First-principles data

compound & case & functional & remark & reactive chemisorption energy, gas-phase reference (negative = exothermic) [eV] \\
\hline
XeF2 adsorbed on amorphous SiO2 with 4.1 Si-CH3 per nm² & coverage 0.69 per nm², reacted: split into Xe (unbound), CH3F (with CH3 from the surface, unbound) and F (on Si), 2 Xe-F bonds opened & RPBE-D3//r2SCAN+rVV10 & not checked against measurements; one small patch, and a learned potential made the glass; other products may be lower & -6.12 \\
H2O2 on Si(111) terminated by one CH3 group per surface Si atom & coverage 0.87 per nm², reacted: split into OH2 (unbound) and O (on Si), 1 O-O and 1 O-H bonds opened and 1 O-H bond formed & r2SCAN+rVV10 & not checked against measurements; other products may be lower & -4.47 \\
SiH3Cl on am-HfO2 with a surface OH concentration of 6.7×10¹⁴ cm⁻² & coverage 0.84 per nm², reacted: split into SiH3 (on O) and Cl (on Hf), 1 Si-Cl bond opened & r2SCAN+rVV10 & not checked against measurements; one small patch, and a learned potential made the glass; other products may be lower & -1.58 \\
Ta(NMe2)5 adsorbed on amorphous Al2O3 with 7.2 OH per nm² & coverage 0.45 per nm², reacted: TaC10H31N5 (with H from the surface, on O) & ωB97M-V//r2SCAN+rVV10 & not checked against measurements; one small patch, and a learned potential made the glass; the surface is metastable, as it has a lower form; other products may be lower & -2.12 \\